First-principles data

compound; symmetry; case; lab value; functional; remark; result
NbTc2Ti2; R-3m, No. 166; -; -; r2SCAN meta-GGA; -; mean formation energy of a set of vacancies 3.10 eV
low-temperature lawsonite CaAl2Si2O7(OH)2·H2O; Pna2_1, No. 33; -; CaAl2Si2O7(OH)2(H2O) (lawsonite, Cmcm): formation enthalpy = -4846.4 kJ/mol (298.15 K); r2SCAN meta-GGA; -; enthalpy of formation -2.57 eV/atom
Cu6Al19Se32; P-4; -; -; r2SCAN meta-GGA; the magnetic order is undecided; magnetic moment 0.02 μB per atom
AlKTe2; I4/mcm, No. 140; -; -; r2SCAN meta-GGA; -; bulk modulus B 21 GPa
MgS3Zn2; Cmc2_1, No. 36; -; -; G0W0 from r²SCAN (with r²SCAN's spin-orbit coupling added); -; "smallest direct bandgap in single-shot GW (G₀W₀) with spin–orbit effects 4.32 eV; calculated ΔE_g (direct minus fundamental, SOC-corrected G0W0) 0.00 eV"
Ga4Pt4Si3Zn; P-42m, No. 111; -; -; r2SCAN meta-GGA; -; magnetic moment 0.00 μB per atom
CaNaO6SbSn; R-3, No. 148; -; -; r2SCAN meta-GGA; -; "mass density 5.05 g/cm3; cohesive energy of the solid 4.73 eV/atom"
AlLu3O6; Cmc2_1, No. 36; -; -; r2SCAN meta-GGA; -; enthalpy of formation -3.70 eV/atom
Cd14Se16Sn; Cm, No. 8; -; -; r²SCAN, of the electrons alone, at long wavelengths; -; "n 2.598; birefringence Δn 0.007"
CuCoTe2; P3m1; -; -; r²SCAN+rVV10; -; "mass density 7.44 g/cm3; cohesive energy of the solid 3.48 eV/atom; density of states at the Fermi energy 0.488 per eV per atom"
Ba2In2Ta2O9; P-3m1; neutral In vacancy; -; r2SCAN meta-GGA; -; change in net spin moment caused by a single vacancy 0.00 μ_B
Ca3Dy2Ge3O12; Ia-3d, No. 230; ion: H, by: interstitial, directions: 3; -; a learned potential (on structures that it relaxed and DFT didn't); -; energy barrier for interstitial hydrogen migration in three dimensions from a machine-learned interatomic potential 0.81 eV